{"formula": "Ba2LaFe2O7", "sg": "I4/mmm", "xc": "DFT (r2SCAN)", "mean spins with what they induce (Fe) [μB]": 4.37}